At the vdW-DF-C09 level, FeNiP (P-62m, No. 189) (+3.6% [11-20]/[0001] shear strain) shows a DOS within ~0.2 eV of EF of 0.716 states/eV per atom, a spin polarisation near the Fermi level of -64.68 % and a maximum site-projected spin moment of 1.446 μ_B.
According to DFT-r2SCAN, V5Mo (P4/mmm, No. 123) has a DOS within ~0.2 eV of EF of 1.410 states/eV per atom.
According to DFT-r2SCAN, BSi2Bi (I-42d) has a DOS within ~0.2 eV of EF of 0.121 states/eV per atom.
According to revTPSS, Zr2AgIn (Cmmm, No. 65) has a DOS within ~0.2 eV of EF of 0.892 states/eV per atom and an average vF of 4.376 10⁵ m/s.
According to SOGGA11, SrHfCu4Al2 (P-6m2, No. 187) has a DOS within ~0.2 eV of EF of 0.571 states/eV per atom.
According to LAK, TiTaNiAu (P4mm, No. 99) has a DOS within ~0.2 eV of EF of 0.470 states/eV per atom and an average vF of 4.486 10⁵ m/s.
At the DFT-HSE06 level, silver(II) oxide (AgO) (P4_2/mmc, No. 131) shows a DOS within ~0.2 eV of EF of 0.292 states/eV per atom and an average vF of 4.867 10⁵ m/s.
At the DFT-r2SCAN level, B2 ruthenium aluminide (-2.4% axial strain in the [001] direction) shows a DOS within ~0.2 eV of EF of 0.742 states/eV per atom, an average vF of 5.894 10⁵ m/s, a ħω_p (directional average) of 8.106 eV, a basal-plane Drude plasma energy ħω_p of 8.062 eV, a Drude plasma frequency for light polarized along c of 8.194 eV and a directionally averaged resistivity–mean free path product of 5.533 10⁻¹⁶ Ω m².